DFT results

According to HSE, an Al dangling bond (backed by three N) near the interface of Si3N4 on the polar faces of Al0.25Ga0.75N (0.7 Å into the Al0.25Ga0.75N from interface 1, the metal face, (0001), of Al0.25Ga0.75N against Si3N4, total charge 0, reaction: Al• + H2 → Al-H + H) (remark: one path at one site in one model; the H2 is bound to the site; the released atom ends up bonded, not free; not checked against measurements) has a forward barrier of 0.55 eV, a reverse barrier of 1.34 eV and a reaction energy (final less initial state) of -0.80 eV. According to r²SCAN, a Si dangling bond (backed by three Si, a model of the Pb1 centre) near the interface of SiO₂ on Si(001), model 2 (1.1 Å into the Si from interface 2, total charge +1, reaction: Si-H + H on an anion → bare Si + H2) (remark: one path at one site in one model; the H2 is bound to the site; the same calculation in HSE06 missed its lab check) has a forward barrier of 0.55 eV, a reverse barrier of 0.34 eV and a reaction energy (final less initial state) of 0.21 eV. At the HSE level, a Si dangling bond (backed by three O) near the interface of SiO2 on Si0.5Ge0.5(001) strained to Si (3.6 Å into the amorphous SiO2 from interface 2, total charge 0, reaction: Si• + HF → Si-F + H) (remark: one path at one site in one model; the released atom ends up bonded, not free; not checked against measurements) shows a forward barrier of 1.09 eV. At the HISS level, host O atom near the interface of a-HfO₂ on a-InGa₃Zn₂O₈ (2.0 Å into the amorphous HfO2 from interface 2, total charge +1, reaction: O-H → H on another O, sought towards the channel's middle) (remark: one path at one site in one model; not checked against measurements) shows a forward barrier of 1.06 eV, a reverse barrier of 0.60 eV and a reaction energy (final less initial state) of 0.46 eV. According to HSE, near-interface O vacancy in Al₂O₃/Al₀.₂₅Ga₀.₇₅N(0001) (0.8 Å into the amorphous Al2O3 from interface 1, the Ga face, (0001), of Al0.25Ga0.75N against Al2O3, total charge 0, reaction: the O vacancy + H2 → 2 H on its cations) (remark: one path at one site in one model; an end point may not be fully relaxed; more than one step, with one saddle converged; not checked against measurements) has a forward barrier of 0.68 eV. At the r2SCAN+rVV10 level, oxygen vacancy (V_O) close to the interface between amorphous SiO₂ and amorphous InGaZnO₄ (2.2 Å into the amorphous InGaZnO4 from interface 1, total charge 0, reaction: the O vacancy + H2 → 2 H on its cations) (remark: one path at one site in one model; may include a change elsewhere in the stack; not checked against measurements) shows a forward barrier of 0.68 eV, a reverse barrier of 0.72 eV and a reaction energy (final less initial state) of -0.04 eV. At the r2SCAN+rVV10 level, an unsaturated bond on a Ga atom bonded to three N atoms, close to the interface of Si₃N₄ on the polar faces of GaN (0.6 Å into the GaN from interface 1, the Ga face, (0001), of GaN against Si3N4, total charge 0, reaction: Ga• + H2 → Ga-H + H) (remark: one path at one site in one model; the released atom ends up bonded, not free; the H2 is bound to the site; not checked against measurements) shows a forward barrier of 0.61 eV, a reverse barrier of 1.26 eV and a reaction energy (final less initial state) of -0.65 eV. At the HSE level, host O atom near the interface of a-Al₂O₃ on a-InGaZn₄O₇ (1.0 Å into the amorphous InGaZn4O7 from interface 1, total charge +1, reaction: among the atoms of O-H, a step that breaks Zn-O and O-H and forms In-O and O-H) (remark: one path at one site in one model; a more direct path may be much lower; not checked against measurements) shows a forward barrier of 0.75 eV and a reverse barrier of 0.06 eV. According to r2SCAN+rVV10, Si dangling-bond defect of the N_2O≡Si type near the interface of Si₄O₅N₂ on Si(001) (1.9 Å into the amorphous Si4O5N2 from interface 1, total charge 0, reaction: Si-H + H2O → Si-OH + H2) (remark: one path at one site in one model; not checked against measurements) has a forward barrier of 1.81 eV, a reverse barrier of 2.41 eV and a reaction energy (final less initial state) of -0.61 eV. At the HISS level, a Ge DB backed by three Ge atoms near the Ge(001)/GeO₂ interface (1.5 Å into the Ge from interface 2, total charge +1, reaction: Ge-H + H in a bond of the channel → bare Ge + H2) (remark: one path at one site in one model; an end point may not be fully relaxed; more than one step, with one saddle converged; not checked against measurements) shows a forward barrier of 1.02 eV. According to RPBE, oxygen vacancy (V_O) close to the interface between amorphous HfO₂ and amorphous InGaZnO₄ (2.6 Å into the amorphous InGaZnO4 from interface 2, total charge 0, reaction: the O vacancy + H2 → 2 H on its cations) (remark: one path at one site in one model; not checked against measurements) has a forward barrier of 0.58 eV, a reverse barrier of 0.73 eV and a reaction energy (final less initial state) of -0.15 eV. According to r²SCAN, a Si dangling bond (backed by two N and one O) near the interface of SiO2 on Si3N4 (0.7 Å into the amorphous Si3N4 from interface 2, total charge 0, reaction: Si-H → bare Si + H on a nearby anion) (remark: one path at one site in one model; more than one step, with one saddle converged; not checked against measurements) has a forward barrier of 2.34 eV and a reverse barrier of 1.68 eV. At the HISS level, an interface-adjacent O vacancy in the SiO₂/4H-SiC(112̄0) heterostructure (0.0 Å into the amorphous SiO2 from interface 1, total charge 0, reaction: Si-Si + H2 → Si-H + H-Si) (remark: one path at one site in one model; may include a change elsewhere in the stack; the reactants have a lower arrangement; not checked against measurements) shows a forward barrier of 2.02 eV and a reaction energy (final less initial state) of -0.10 eV. According to HSE, an O vacancy near the interface of HfO2/SiO2 on Si(001) (1.1 Å into the amorphous SiO2 from interface 1, the upper (001) face of Si against SiO2, total charge 0, reaction: Si-Si + HF → Si-F + H-Si) (remark: one path at one site in one model; may include a change elsewhere in the stack; not checked against measurements) has a forward barrier of 0.92 eV, a reverse barrier of 3.53 eV and a reaction energy (final less initial state) of -2.61 eV. At the HSE level, oxygen vacancy (V_O) close to the interface between amorphous HfO₂ and amorphous InGaZn₄O₇ (6.6 Å into the amorphous InGaZn4O7 from interface 2, total charge 0, reaction: the O vacancy + H2 → 2 H on its cations) (remark: one path at one site in one model; not checked against measurements) shows a forward barrier of 0.85 eV, a reverse barrier of 1.41 eV and a reaction energy (final less initial state) of -0.56 eV. At the HISS level, •Si≡(Ge,O,Si) dangling bond near the interface of the HfO₂/SiO₂/Si₀.₇₅Ge₀.₂₅(001) stack with the Si₀.₇₅Ge₀.₂₅ strained to Si (0.6 Å into the Si0.75Ge0.25 from interface 1, the upper (001) face of Si0.75Ge0.25 against SiO2, total charge 0, reaction: among the atoms of Si-Cl + H2O, a step that breaks Si-Cl and O-H and forms Si-O, Hf-Cl and O-H) (remark: one path at one site in one model; a more direct path may be much lower; not checked against measurements) shows a forward barrier of 1.95 eV and a reverse barrier of 4.14 eV. At the r²SCAN level, an O vacancy near the interface of monoclinic HfO₂(001) on amorphous SiO₂ (6.0 Å into the amorphous SiO2 from interface 1, total charge 0, reaction: Si-Si + H2 → Si-H + H-Si) (remark: one path at one site in one model; an end point may not be fully relaxed; the path dips below its start; the reactants have a lower arrangement; not checked against measurements) shows a forward barrier of 2.41 eV and a reaction energy (final less initial state) of -0.10 eV. At the r2SCAN+rVV10 level, an O vacancy near the interface of amorphous HfO2 on monolayer WSe2 (3.2 Å into the amorphous HfO2 from interface 1, total charge +1, reaction: H in the O vacancy → the vacancy + H on a nearby anion) (remark: one path at one site in one model; an end point may not be fully relaxed; not checked against measurements) shows a forward barrier of 1.99 eV, a reverse barrier of 0.08 eV and a reaction energy (final less initial state) of 1.91 eV. At the HSE level, oxygen vacancy (V_O) close to the interface between amorphous Al₂O₃ and amorphous InGaZnO₄ (2.0 Å into the amorphous Al2O3 from interface 2, total charge +2, reaction: H in the O vacancy + H on a nearby anion → the vacancy + H2) (remark: one path at one site in one model; may include a change elsewhere in the stack; the reactants have a lower arrangement; not checked against measurements) shows a forward barrier of 0.30 eV and a reaction energy (final less initial state) of -0.45 eV. At the RPBE level, a Si dangling bond (backed by three Si) near the interface of SiO2 on Si0.75Ge0.25(001) strained to Si (0.8 Å into the Si0.75Ge0.25 from interface 2, total charge 0, reaction: Si• + HCl → Si-Cl + H) (remark: one path at one site in one model; the released atom ends up bonded, not free; not checked against measurements) shows a forward barrier of 0.25 eV, a reverse barrier of 0.93 eV and a reaction energy (final less initial state) of -0.68 eV. At the HISS level, an As DB [one Al, one Ga, one In back-bonded] near the Al₂O₃/As-terminated In₀.₅Ga₀.₅As(001) interface (1.1 Å into the In0.5Ga0.5As from interface 1, the upper As-terminated (001) face of In0.5Ga0.5As against Al2O3, total charge -1, reaction: As-H + H in a bond of the channel → bare As + H2) (remark: one path at one site in one model; the bonds that change differ from those named; the H2 is bound to the site; not checked against measurements) shows a forward barrier of 1.20 eV. At the r²SCAN level, an N-Ga3 dangling bond near the polar Al₀.₂₅Ga₀.₇₅N/SiO₂ interfaces (0.9 Å into the Al0.25Ga0.75N from interface 2, the N face, (000-1), of Al0.25Ga0.75N against SiO2, total charge 0, reaction: N• + H2 → N-H + H) (remark: one path at one site in one model; a route with other bond changes is lower; a higher saddle may be missing; not checked against measurements) shows a forward barrier of 1.12 eV and a reverse barrier of 1.43 eV. According to HISS, an O vacancy near the interface of amorphous HfO2 on amorphous In2O3 (0.0 Å into the amorphous HfO2 from interface 1, total charge +2, reaction: H in the O vacancy + H on a nearby anion → the vacancy + H2) (remark: one path at one site in one model; the start differs between HSE06 and r2SCAN; not checked against measurements) has a forward barrier of 1.23 eV and a reaction energy (final less initial state) of 1.06 eV. According to HSE, oxygen vacancy (V_O) close to the interface between amorphous Hf₀.₅Zr₀.₅O₂ and amorphous SiO₂ (1.2 Å into the amorphous Hf0.5Zr0.5O2 from interface 1, total charge +1, reaction: H in the O vacancy → the vacancy + H on a nearby anion) (remark: one path at one site in one model; not checked against measurements) has a forward barrier of 2.91 eV, a reverse barrier of 0.53 eV and a reaction energy (final less initial state) of 2.38 eV. According to r²SCAN, a Si DB backed by three Si atoms near the Si(001)/Al₂O₃ interface (0.9 Å into the Si from interface 1, the upper (001) face of Si against Al2O3, total charge 0, reaction: Si-H + HF → Si-F + H2) (remark: one path at one site in one model; the bonds that change differ from those named; not checked against measurements) has a forward barrier of 1.80 eV, a reverse barrier of 1.84 eV and a reaction energy (final less initial state) of -0.04 eV. At the HISS level, oxygen vacancy (V_O) close to the interface between amorphous HfO₂ and amorphous Al₂O₃ (1.9 Å into the amorphous Al2O3 from interface 1, total charge 0, reaction: the O vacancy + H2 → 2 H on its cations) (remark: one path at one site in one model; not checked against measurements) shows a forward barrier of 1.01 eV, a reverse barrier of 2.26 eV and a reaction energy (final less initial state) of -1.25 eV. At the RPBE level, an Si2N• center near the Si₃N₄/Si(001) interface (1.6 Å into the amorphous Si3N4 from interface 1, total charge 0, reaction: N-H → bare N + H on a nearby anion) (remark: one path at one site in one model; not checked against measurements) shows a forward barrier of 1.17 eV, a reverse barrier of 0.21 eV and a reaction energy (final less initial state) of 0.96 eV.